Simulation summary

Task: estimate the PBEsol on HSE06 geometries result for substitutional Os on the Ti site in rutile O2Ti in P42/mnm (charge +1, spin 3/2, about D2h symmetry, nucleus: Os with 6 O at 1.94 to 1.96 Å, part of the defect and with the most spin) (remark: transition-metal guests' couplings missed their lab check; much of the isotropic part may be the PAW potential's error; the PAW potential made test molecules' isotropic parts too large; the orbital term is left out, and may be large; the isotropic part lacks core polarization).
Answer: isotropic part of the ¹⁸⁹Os hyperfine tensor -186 MHz